DFT results

Calculations on CH₃NHCH* dissociation to CH₃NHC* + H* at the (110) surface of molybdenum with RPBE//rev-vdW-DF2 yield an activation energy from the adsorbed reactant of 0.36 eV.
With RPBE//rev-vdW-DF2, we obtain for Ti(NH₂)Br(ads) on TiN(100) with N/Ti termination (remark: the same calculation in rev-vdW-DF2 missed its lab check) a formation energy (reference phases: Ti(s), HBr(g), NH₃(g), H₂(g)) of -1.91 eV.
With LDA + Kubo-Greenwood on PBEsol geometries, we obtain for randomly placed B atoms on Si sites in WSi2 (I4/mmm) (3.2 per 100 lattice sites, or 5% of the Si sites, atoms at rest, averaged over directions) (remark: not checked against measurements; the extrapolation to zero broadening is over 20% unsure; the host has few or slow carriers, so it may be off severalfold) a residual resistivity ρ_0 of 8.6 μΩ cm and a specific residual resistivity of the defects ρ_0/c of 2.7 μΩ cm per % of sites.
Calculations on wurtzite-structure AlN alloyed with Y at 16.7% cation-site occupancy, Y atoms filling entire columns along c (stress-free, Al40Y8N48 cell, single domain) with DFT (r2SCAN) (remark: not checked against measurements) yield an elastic tensor component C11 of 321 GPa, an elastic tensor component C12 of 144 GPa, an elastic tensor component C13 of 109 GPa, an elastic tensor component C33 of 322 GPa and an elastic tensor component C44 of 101 GPa.
With r²SCAN+rVV10, we obtain for a parallel bilayer of SnS2 on ZrS2 midway between AbC AbC and AbC BcA stacking (sites lettered from the bottom, anions in capitals, strained to a common lattice) (remark: not checked against measurements) an energy difference ΔE from the AbC AbC configuration of 20.33 meV per unit cell, a vdW gap d_vdW (atomic plane to atomic plane) of 3.164 angstrom and an electrostatic potential difference (vacuum above minus vacuum below) of 8.1 mV.
Calculations on the recoil ejection of Pd from the surface of bare Pd(110) (kick along the outward normal to the Pd atom, which has 7 Pd-Pd bonds to the surface and is outermost, 0.86 nm² cell at 0 K, one trajectory after a recoil of 5.061 eV) with r²SCAN molecular dynamics yield a restoring force F acting on the recoiling Pd atom at 17.2 fs of 1.64 eV/Å, a restoring force F acting on the recoiling Pd atom at 36.91 fs of 1.83 eV/Å, a restoring force F acting on the recoiling Pd atom at 59.46 fs of 1.74 eV/Å, a restoring force F acting on the recoiling Pd atom at 81.36 fs of 1.46 eV/Å, a restoring force F acting on the recoiling Pd atom at 113 fs of 1.10 eV/Å and a restoring force F acting on the recoiling Pd atom at 148.98 fs of 0.71 eV/Å.
Calculations on the gas-phase dissociative ionization e⁻ + Ti(NMe2)(OH) → Ti(OH)⁺ + NMe2 + 2 e⁻ with CCSD(T)//ωB97X-D3(BJ) (remark: not checked against measurements) yield a minimum energy thermochemically required for the reaction at 0 K of 10.37 eV.
With DFT (r2SCAN), we obtain for nickel interstitial migration in beta-gallium oxide (path: the lowest for long-range travel along one line, charge +2) (remark: a rival form or path lies close; the supercell may bias an open shell's anisotropy; not checked against measurements) a lowest principal component of the activation elastic dipole tensor, transition state minus the orientation average of the ground state (positive if the crystal expands) of -15.0 eV, a second-largest eigenvalue of the migration dipole tensor P_sad − ⟨P_gs⟩, ground state averaged over its orientations, positive sign for dilation of -6.1 eV and a maximum eigenvalue of the elastic dipole difference P_saddle − ⟨P_gs⟩, with ⟨ ⟩ the average over orientations (positive = expansive) of 5.0 eV.
Calculations on the reaction Si-H + HF → Si-F + H2 of one molecule with one Si-H bond in silicon-rich hydrogenated amorphous silicon nitride (SiN:H) with 13% H (modelled as Si52N56H16) (at one 1.47 Å bond picked for a low transition state, with the attacked Si bonded to 1 H and 3 N, and the leaving H to 1 Si, at the transition state) with r²SCAN+rVV10 (remark: the glass is a bond-switching model; the highest of 2 saddles; the H passes by way of another atom) yield a partial-Hessian imaginary frequency (remaining host atoms fixed) of 24 cm^-1, an internuclear distance r between the attacked silicon and the leaving hydrogen of 1.47 angstrom, a Si–F_mol distance at the attacked Si of 2.39 angstrom, a F(molecule)–H(transferred) distance of 1.04 angstrom and a H···H separation (leaving atom to transferred atom) of 1.93 angstrom.
Calculations on the reaction O-H* + Ru(EtCp)(dmpd) → O-Ru(EtCp)* + Hdmpd (Ru(EtCp)(dmpd) = (2,4-dimethylpentadienyl)(ethylcyclopentadienyl)ruthenium) on amorphous Al2O3 with 7.2 OH per nm² (1.11 nm² cell, gas at 10 Pa) with transition-state theory on rev-vdW-DF2//r²SCAN+rVV10 (remark: this method missed its lab check on sticking probabilities; crowded by its periodic images; one patch of a glass that a learned potential made; the slab has a lower form) yield a log₁₀ of the net reaction rate per surface site (s⁻¹) at 150 °C, side reactions ignored of -5.7, a log₁₀ of the net reaction rate per surface site (s⁻¹) at 250 °C, side reactions ignored of -5.1, a log₁₀ of the net reaction rate per surface site (s⁻¹) at 350 °C, side reactions ignored of -4.7 and a log₁₀ of the net reaction rate per surface site (s⁻¹) at 450 °C, side reactions ignored of -4.4.
With DFT (r2SCAN), we obtain for GaTi₂C MAX phase (#194) (r2SCAN structure) a v_F (Fermi-surface average) of 5.15 ×10⁵ m/s.
Calculations on BH₂OC(CH₃)(CHC(CH₃)(O))* → BH₂* + acac* on Ir(111) (acac: acetylacetonate) with RPBE//rev-vdW-DF2 (remark: not checked against measurements) yield a surface reaction energy ΔE, each adsorbate in its own cell of 0.34 eV.
Calculations on the gas-phase dissociative electron attachment e⁻ + Ru(dmbd)(CO)3 → Ru(CO)3⁻ + dmbd (dmbd: 2,3-dimethylbutadiene) with ωB97M-V//ωB97X-D3(BJ) (remark: not checked against measurements) yield a minimum energy thermochemically required for the reaction at 0 K of 1.29 eV.
With HSE06 on r²SCAN+rVV10 geometries, we obtain for wurtzite-type AlN with calcium substituted on 8.33% and silicon on 8.33% of the cation sites ((0001) film at +2% biaxial strain, one quasi-random Al40Ca4Si4N48 cell, uniform polarization reversal through the layered hexagonal structure) (remark: not checked against measurements) a switching barrier E_b of 318.7 meV per formula unit.
Calculations on the gas-phase reaction Co(MeCp)(cod) + H2 → CoH(cod) + MeCpH (cod: 1,5-cyclooctadiene) with ωB97M-V//PBE0-D3(BJ) (remark: not checked against measurements; unsure, as CCSD(T) disagrees; a ground state's spin is unsure) yield a reaction enthalpy at 298 K of 196.5 kJ mol⁻¹, a free energy change ΔG for the reaction at 298 K, 1 bar of 162 kJ mol⁻¹, a free energy change ΔG for the reaction at 500 K, 1 bar of 138 kJ mol⁻¹ and a free energy change ΔG for the reaction at 700 K, 1 bar of 116 kJ mol⁻¹.
With TASK on r²SCAN geometries, we obtain for β-Ga₂O₃ (space group C2/m) doped with 3.2×10²¹ cm⁻³ Si (8.33% substitution on the Ga sublattice) (periodic array of neutral dopants, site beside 4 O, at the undoped r2SCAN lattice, no spin-orbit coupling) (remark: not checked against measurements) a doped-to-undoped band velocity ratio at the Fermi surface, corrected for supercell band folding of 0.98, a spectral weight of the band crossing E_F after unfolding of 95 %, a silicon admixture in the band at the Fermi energy of 1.4 % and a replaced-atom character of the undoped band at the Fermi surface of 4.0 %.